Simulation summary

At the DFT (LDA) level, Cu2Ti (space group Cmcm) (remark: doubtful: it includes the strain energy of another functional's geometry) shows an energy relative to the P6/mmm structure of 11.39 meV/atom. According to DFT-HSE06, SnV (space group P213) (remark: doubtful: it includes the strain energy of another functional's geometry) has an energy relative to the P6/mmm structure of 252.6 meV/atom.